| formula | symmetry | system | functional | remark | result |
|---|---|---|---|---|---|
| Ag8 Au2 In1 | No. 12 | - | HSE06 hybrid DFT | doubtful: it includes the strain energy of another functional's geometry | formation energy -0.06 eV per atom |
| Bi2 Mg2 Sr1(110) surface | No. 12 | 9.0 Å film | r²SCAN+D4 | - | electron affinity (EA) 3.43 eV |
| In2 Ni4 Sr1(101) surface | No. 140 | 13.8 Å film | HSE06 hybrid DFT | - | calculated energy band gap 0.00 eV |
| Fe1 La1 Ru1 Si2 | No. 119 | Y_La defect, 1 in 5 | r2SCAN meta-GGA | - | substitution energy -0.05 eV |
| Ge1 Pt1 Zr1(001) surface | No. 62 | 15.3 Å film | DFT (PBEsol) | - | calculated energy band gap 0.00 eV |
| Ga3 Pd1 Sc4 | No. 123 | Sc_Ga^× defect (site 2 of 2), 32-atom cell | TM | - | average DOS within approximately ±0.4 eV of the Fermi level 0.732 states/eV per atom |
| Ga5 Ru1 U1 | No. 123 | Ru_Ga^× defect (11-fold site), 28-atom cell, from the pure elements | DFT (PBEsol) | - | formation enthalpy 1.68 eV |
| Sb1 Y2(001) surface | No. 129 | 8.4 Å film | PET-MAD-S 1.6 (machine-learned potential) | - | surface energy σ 0.81 J m-2 |
| Ge3 Ni1 Sr1 | No. 107 | Fe_Ni defect, 1 in 5 | vdW-DF-cx | - | average DOS within approximately ±0.4 eV of the Fermi level 0.381 states/eV per atom |
| Ga1 Li1 O8 Rh4 | No. 216 | Ga_Li^× defect, 56-atom cell, from the pure elements | r2SCAN meta-GGA | - | formation enthalpy 2.77 eV |
| Bi2 Mg1 Ni2 Zr1(110) surface | No. 122 | 6.6 Å film | DFT-LDA | - | E_vac − E_F 4.27 eV |
| Al5 Co1 | No. 164 | - | optB88-vdW | - | average DOS within approximately ±0.2 eV of the Fermi level 0.457 states/eV per atom; spin polarization near the Fermi level -15.26 %; maximum local spin moment 0.505 Bohr magnetons |
| Zr2NbRh | P4/mmm | (110) surface, 7.0 Å film | r2SCAN meta-GGA | - | average DOS within approximately ±0.2 eV of the Fermi level 1.547 states/eV per atom |
| Fe5Si | Cmmm | (010) surface, 5.9 Å film | PET-OMat-S (machine-learned potential) | - | surface energy σ 2.76 J m-2 |
| IrCo | I41/amd | (001) surface, 9.3 Å film | HISS | - | average DOS within approximately ±0.2 eV of the Fermi level 0.396 states/eV per atom; spin polarization near the Fermi level -20.10 %; maximum local spin moment 2.256 Bohr magnetons |
| In1 Zr5 | No. 65 | - | HSE06 hybrid DFT | doubtful: it includes the strain energy of another functional's geometry | formation energy -0.15 eV per atom |